P42/mnm SnO2 containing 5.7×10²⁰ F atoms/cm³ in place of 1.04% of the O atoms, periodic neutral impurities, r2SCAN lattice of the undoped host, spin-orbit coupling neglected by TASK on r2SCAN geometries (remark: not checked against measurements) → change in VBM energy due to doping, with the host atom cores as reference -0.020 eV, unfolded weight at the valence band edge Ev 97 %, fluorine character of the valence band edge 0.0 %, ΔE_CBM (doped minus undoped, host cores aligned) -0.064 eV, spectral weight retained by the conduction band edge 99 %, F share of the CB edge 0.2 %
P63mc phase of ZnO incorporating 1.2×10²¹ Mo atoms per cm³ in place of 2.78% of its Zn atoms, ordered doping, neutral 3m-symmetry centers, lattice parameters constrained to undoped r2SCAN values, excluding spin-orbit coupling by HSE06 on r2SCAN geometries (remark: not checked against measurements) → change in VBM energy due to doping, with the host atom cores as reference -0.022 eV, unfolded weight at the valence band edge Ev 81 %, molybdenum character of the valence band edge 0.1 %, spin splitting at the top of the valence band (E_minority − E_majority) 0.043 eV, ΔE_CBM (doped minus undoped, host cores aligned) -0.248 eV, spectral weight retained by the conduction band edge 97 %
Si3Ge:B (P-4m2, 12.5% of Ge sites, [B] = 1.5×10²¹ cm⁻³), ordered alloy supercell, periodic charge-neutral doping, pristine r2SCAN lattice constants, SOC not included by TASK on r2SCAN geometries (remark: not checked against measurements) → change in VBM energy due to doping, with the host atom cores as reference 0.134 eV, unfolded weight at the valence band edge Ev 98 %, boron character of the valence band edge 3.8 %, ΔE_CBM (doped minus undoped, host cores aligned) 0.140 eV, spectral weight retained by the conduction band edge 85 %, B share of the CB edge 1.1 %
Mg-doped InAs (F-43m, 5.6×10²⁰ cm⁻³, 3.12% of In sites substituted), periodic dopant array, charge state q = 0, cell fixed to the undoped r2SCAN+rVV10 lattice, no SOC by TASK on r2SCAN geometries (remark: not checked against measurements) → change in VBM energy due to doping, with the host atom cores as reference 0.027 eV, unfolded weight at the valence band edge Ev 99 %, magnesium character of the valence band edge 0.2 %, ΔE_CBM (doped minus undoped, host cores aligned) 0.114 eV, spectral weight retained by the conduction band edge 97 %, Mg share of the CB edge 0.3 %
InGaZnO4 (R3m) with Nb on 25% of the Ga sites (3.1×10²¹ cm⁻³), crystal with Ga and Zn in separate layers, periodic array of neutral dopants, at the undoped r2SCAN lattice, site symmetry m, no spin-orbit coupling by HSE06 on r2SCAN geometries (remark: not checked against measurements; another form is close in energy, and other methods may prefer it) → change in VBM energy due to doping, with the host atom cores as reference -0.125 eV, unfolded weight at the valence band edge Ev 93 %, niobium character of the valence band edge 0.8 %, spin splitting at the top of the valence band (E_minority − E_majority) 0.035 eV, ΔE_CBM (doped minus undoped, host cores aligned) -0.181 eV, spectral weight retained by the conduction band edge 89 %
heavily Sn-doped 4H-SiC (P6_3mc) with 6.25% substitution on the C sublattice (3.0×10²¹ cm⁻³), ordered array of neutral impurities on hexagonal (h) sites, 4 nearest-neighbor Si, pure host's r2SCAN lattice, local symmetry 3m, spin-orbit coupling neglected by LAK on r2SCAN geometries (remark: not checked against measurements; another form is close in energy, and other methods may prefer it; the doped cell is a semimetal) → change in VBM energy due to doping, with the host atom cores as reference -0.336 eV, unfolded weight at the valence band edge Ev 69 %, tin character of the valence band edge 0.5 %
InP (F-43m) with S on 1.56% of the P sites (3.1×10²⁰ cm⁻³), periodic array of neutral dopants, at the undoped r2SCAN+rVV10 lattice, no spin-orbit coupling by LAK on r2SCAN geometries (remark: not checked against measurements) → change in VBM energy due to doping, with the host atom cores as reference -0.029 eV, unfolded weight at the valence band edge Ev 98 %, sulfur character of the valence band edge 0.4 %, ΔE_CBM (doped minus undoped, host cores aligned) -0.076 eV, spectral weight retained by the conduction band edge 95 %, S share of the CB edge 1.6 %
monoclinic β-Ga2O3 (C2/m) with 2.5% of the Ga atoms replaced by Nb (9.5×10²⁰ cm⁻³), neutral impurity under periodic boundary conditions, site surrounded by 6 O, site-symmetry group m (Cs), cell held at the undoped r2SCAN lattice, without spin-orbit coupling by LAK on r2SCAN geometries (remark: not checked against measurements; dopant states pin the Fermi level, so the carrier count is an estimate) → change in VBM energy due to doping, with the host atom cores as reference -0.038 eV, unfolded weight at the valence band edge Ev 98 %, niobium character of the valence band edge 0.0 %, spin splitting at the top of the valence band (E_minority − E_majority) 0.001 eV, ΔE_CBM (doped minus undoped, host cores aligned) 0.065 eV, spectral weight retained by the conduction band edge 93 %
P42/mnm SnO2 containing 5.7×10²⁰ Bi atoms/cm³ in place of 2.08% of the Sn atoms, periodic neutral impurities, r2SCAN lattice of the undoped host, spin-orbit coupling neglected by TASK on r2SCAN geometries (remark: not checked against measurements) → change in VBM energy due to doping, with the host atom cores as reference -0.007 eV, unfolded weight at the valence band edge Ev 99 %, bismuth character of the valence band edge 0.0 %, spin splitting at the top of the valence band (E_minority − E_majority) 0.014 eV
WS2 (2H polytype, P63/mmc) containing 5.7×10²⁰ Nb atoms per cm³ on 3.12% of its W lattice sites, layered bulk, neutral dopants in a periodic supercell, undoped r2SCAN+rVV10 lattice parameters, without SOC by LAK on r2SCAN+rVV10 geometries (remark: not checked against measurements) → change in VBM energy due to doping, with the host atom cores as reference 0.067 eV, unfolded weight at the valence band edge Ev 97 %, niobium character of the valence band edge 3.0 %, ΔE_CBM (doped minus undoped, host cores aligned) 0.028 eV, spectral weight retained by the conduction band edge 98 %, Nb share of the CB edge 0.7 %
heavily Al-doped 4H-SiC (P6_3mc) with 2.78% substitution on the C sublattice (1.3×10²¹ cm⁻³), periodic neutral impurity centers of 3m symmetry, pseudo-cubic site with a first shell of 4 Si, pristine r2SCAN lattice vectors, non-SOC calculation by TASK on r2SCAN geometries (remark: not checked against measurements; another form is close in energy, and other methods may prefer it) → change in VBM energy due to doping, with the host atom cores as reference -0.170 eV, unfolded weight at the valence band edge Ev 78 %, aluminum character of the valence band edge 0.5 %, spin splitting at the top of the valence band (E_minority − E_majority) 0.017 eV, ΔE_CBM (doped minus undoped, host cores aligned) 0.082 eV, spectral weight retained by the conduction band edge 93 %
R3m-phase InGaZnO4 doped on the Ga site at Ta/(Ta + Ga) = 11.1 at.% (1.4×10²¹ Ta atoms/cm³), crystalline, Ga and Zn in distinct layers, ordered neutral dopants, lattice constants fixed at pristine r2SCAN values, SOC neglected by HSE06 on r2SCAN geometries (remark: not checked against measurements) → change in VBM energy due to doping, with the host atom cores as reference -0.123 eV, unfolded weight at the valence band edge Ev 88 %, tantalum character of the valence band edge 0.2 %, ΔE_CBM (doped minus undoped, host cores aligned) -0.259 eV, spectral weight retained by the conduction band edge 99 %, Ta share of the CB edge 1.1 %
WSe2 (2H polytype, P63/mmc) containing 5.0×10²⁰ As atoms per cm³ on 1.56% of its Se lattice sites, layered bulk, neutral dopants in a periodic supercell, undoped r2SCAN+rVV10 lattice parameters, without SOC by r2SCAN on r2SCAN+rVV10 geometries (remark: not checked against measurements) → change in VBM energy due to doping, with the host atom cores as reference 0.058 eV, unfolded weight at the valence band edge Ev 96 %, arsenic character of the valence band edge 2.0 %, ΔE_CBM (doped minus undoped, host cores aligned) 0.021 eV, spectral weight retained by the conduction band edge 99 %, As share of the CB edge 0.2 %
cubic In2O3 (space group Ia-3) in which H replaces 2.08% of the O atoms (9.5×10²⁰ cm⁻³), periodic neutral impurities, r2SCAN lattice of the undoped host, spin-orbit coupling neglected by r²SCAN (remark: not checked against measurements) → change in VBM energy due to doping, with the host atom cores as reference -0.025 eV, unfolded weight at the valence band edge Ev 96 %, hydrogen character of the valence band edge 0.0 %, ΔE_CBM (doped minus undoped, host cores aligned) 0.212 eV, spectral weight retained by the conduction band edge 91 %, H share of the CB edge 2.7 %
B-doped Ge (Fd-3m, 6.8×10²⁰ cm⁻³, 1.56 at.% substitutional B), neutral dopants on a regular lattice, r2SCAN cell of the dopant-free crystal, SOC off, L valley used for the CBM by HSE06 on r2SCAN geometries (remark: not checked against measurements) → change in VBM energy due to doping, with the host atom cores as reference 0.073 eV, unfolded weight at the valence band edge Ev 99 %, boron character of the valence band edge 1.2 %, ΔE_CBM (doped minus undoped, host cores aligned) 0.022 eV, spectral weight retained by the conduction band edge 99 %, B share of the CB edge 0.6 %